DFT results

PBEsol gives an individual Bi atom on the (110) surface of Rh an adatom–Rh bond length (shortest) at the lowest-barrier diffusion transition state of 2.58 Å, a transition-state height above the clean surface's topmost atom, for the lowest-barrier hop of 1.60 Å, a Bader charge at the saddle point of the lowest-barrier hop of 0.44 e and an unsigned Hirshfeld spin moment of the adatom in the transition state for the easiest hop of 0.00 μ_B.